{"compound": "ReMoS3Te", "space_group": "P3m1", "method": "rVV10", "enthalpy of formation [eV/atom]": -0.49}
{"compound": "RbKPdBr2Cl2", "space_group": "P2/m", "method": "DFT (LDA)", "enthalpy of formation [eV/atom]": -1.49}
{"compound": "TiAu2Cu", "space_group": "P4mm", "method": "SevenNet-l3i5 (machine-learned potential)", "elastic stiffness constant C44 [GPa]": 32.52, "VRH Poisson's ratio": 0.436}
{"compound": "GaBiSe", "space_group": "P21/m", "system": "on the lattice of AlBiSe", "method": "r²SCAN+D3(BJ)", "computed energy band gap [eV]": 0.62}